- tetragonal SrMg8Ir4 (I4/mmm, No. 139), neutral point defect Mg_i, periodic cell with 52 atoms: DFT (r2SCAN) (remark: doubtful: the result may have an error that comes from the set-up or the analysis) largest displacement of a host atom 2.065 angstrom
- In5GaP3As3 (Pm), neutral P vacancy (site 1 of 3), 24-atom cell, from the pure elements: TM (remark: doubtful: it includes the strain energy of another functional's geometry) formation energy E_f 2.29 eV
- tetragonal ScHf2Ga9 (P4/mmm, No. 123): HISS density of states within about 0.4 eV of the Fermi energy 0.279 states/eV per atom
- (001)-oriented tetragonal YC2 surface (I4/mmm, No. 139), 15.4 Å thin film: DFT (LDA) work function 4.68 eV
- Hf5NbIn2 (C2/m), Zn substituting for In, 1 in 8: DFT (PBEsol) (remark: doubtful: it relaxed to a cell whose proportions differ from the given one's by over 8%) substitutional energy 0.35 eV
- La2Ti2O7, film with its surfaces parallel to the (110) planes, approximately 12 Å thick, indexed in the unit cell of the ordered structure: DFT (r2SCAN) EA 1.81 eV
- cubic PdAsS (P213, No. 198): DFT (r2SCAN) density of states within about 0.4 eV of the Fermi energy 0.424 states/eV per atom
- (11-20)-oriented rhombohedral La2RhSe surface (R-3m, No. 166), 8.2 Å thin film: PET-OMat-S (machine-learned potential) surface energy σ 0.80 J/m2
- ScGa3Al2N6 (P-4m2), neutral Al vacancy, 48-atom cell: DFT (r2SCAN) cell spin magnetic moment 1 μ_B, largest atomic spin magnetic moment 0.403 μ_B
- orthorhombic Hf8AgAu7In8 (Fmm2, No. 42), small pair separation: hybrid DFT (HSE06) shortest Ag–Ag distance 4.552 angstrom
- Rb6Zr3S2F16 (P1), middle pair: hybrid DFT (HSE06) (remark: doubtful: it includes the strain energy of another functional's geometry) pairwise interaction energy ΔE_int (positive = repulsive) -3.085 eV
- cubic MnRuNiAl (F-43m, No. 216): SOGGA (remark: doubtful: it includes the strain energy of another functional's geometry) formation energy from the elements -0.31 eV per atom